Simulation summary

Compound; Symmetry; Case; Functional; Bulk modulus [GPa]; measured
Fe3TeO6; R3; -; PET-OMat-S (machine-learned potential); 119; -
HfNb3Si3Ge; No. 6; -; MACE-MPA-0 (machine-learned potential); 183; -
TlBr (thallium bromide); No. 225; in the TlI lattice; rSCAN; 8; unstrained TlBr (Pm-3m): bulk modulus = 22.4 GPa (adiabatic)
hexagonal close-packed Pb; -; -; DFT (PBEsol); 47; bulk modulus = 46.63 GPa (hcp, high-pressure phase, extrapolated to zero pressure, diamond anvil XRD)
Sr2Mg3As2O2; No. 139; -; MACE-MPA-0 (machine-learned potential); 68; -
Fe2PtNi2; Cm; -; MACE-MPA-0 (machine-learned potential); 187; -
Al3PAs2; No. 119; -; r2SCAN meta-GGA; 81; -
InBNSb; No. 156; -; DFT-LDA; 103; -